Simulation summary

a free-standing (010) film of 6 cation layers cut from non-polar orthorhombic (Pbcn) HfO2, indexed on a 4.9 × 5.7 × 5.2 Å cell, with 2 H2O taken up on each face per 25 Å² cell | r2SCAN+rVV10 (remark: not checked against measurements; it may have no barrier to the lower form; sensitive to the arrangement of H; only metastable) | mean cation–O bond length for 2-coordinate O on the higher-vacuum-level side 2.00 Å | ⟨q_Bader⟩ of O bound to 2 cations at the higher-E_vac surface -1.29 e | mean cation–O bond length for 3-coordinate O on the higher-vacuum-level side 2.10 Å | ⟨q_Bader⟩ of O bound to 3 cations at the higher-E_vac surface -1.34 e | mean bond distance of OH attached to 1 cation on the side with the higher vacuum level 2.07 Å | mean Bader charge on OH coordinated to 1 cation on the higher-vacuum-level side -0.68 e